Computed values

crystal  space group  case  functional  result
trigonal AgZnIn  No. 156  -  DFT-LDA  density of states within about 0.4 eV of the Fermi level 0.317 states/eV per atom
cubic TaNbMoRh  No. 216  neutral rhodium antisite on the niobium site, simulation box of 32 atoms  OFR2  density of states within about 0.4 eV of the Fermi level 0.819 states/eV per atom
delta-Al3Ni2  -  -  v2-sregTM  density of states within about 0.4 eV of the Fermi level 0.289 states/eV per atom
CrAg3S4  I-42m  -  vdW-DF-C09  density of states within about 0.4 eV of the Fermi level 0.336 states/eV per atom; spin polarisation near the Fermi level 67.96 %; largest spin moment on one atom 1.170 μB